[DFT-r2SCAN] Rh₃Co₃Lu₂B₄ (space group P2/m): mean atomic volume = 11.7 Å3/atom
[r2SCAN+U+rVV10] TiLiCl₃ (space group C222): density ρ = 2.59 g/cm^3, energy above the convex hull of competing phases = 28 meV/atom
[DFT-r2SCAN] rock-salt LiCl: B0 = 35 GPa; vs measured: bulk modulus 31.53 GPa (rock salt, single crystal, from stiffness constants)
[r2SCAN+rVV10] InTeCl (space group Pnnm): density ρ = 4.82 g/cm^3, energy above the convex hull of competing phases = 1 meV/atom, crystal binding energy relative to isolated atoms = 3.01 eV atom⁻¹
[DFT-r2SCAN] Cr₄FeNaSe₈ (space group F4̄3m): density ρ = 4.99 g/cm^3, energy above the convex hull of competing phases = 29 meV/atom, crystal binding energy relative to isolated atoms = 3.65 eV atom⁻¹
[DFT-r2SCAN] Sr2GeTcO6 (space group Fm-3m): magnetic moment = 0.00 μ_B/atom
[the learned potential PET-OMATPES, at its own relaxed structure and not DFT's] FeNaO₂ (space group R32): volume V from ML-potential-only geometry optimization = 16.32 Å3/atom, ML-potential formation energy at its own relaxed geometry = -1.608 eV atom⁻¹, energy above hull after MLIP-only relaxation = 122 meV/atom
[DFT-r2SCAN] TaMnCa₂O₆ (space group P2₁/m): density ρ = 5.82 g/cm^3, energy above the convex hull of competing phases = 10 meV/atom, crystal binding energy relative to isolated atoms = 6.27 eV atom⁻¹; vs measured: CaMn0.5Ta0.5O3 (alloy, orthorhombic perovskite, Pnma): density 5.811 g/cm³ (X-ray density)
[DFT-r2SCAN] BaAlO(BO3) (space group P212121): magnetic moment = 0.00 μ_B/atom
[r2SCAN+rVV10] K2NaYBi2 (space group P-4m2): mean atomic volume = 37.2 Å3/atom
[r2SCAN+U] FeNiLi₂O₄ (space group P2/c): mean atomic volume = 8.5 Å3/atom
[DFT-r2SCAN] Mg2Zr3 (space group I4/mmm): mean atomic volume = 22.9 Å3/atom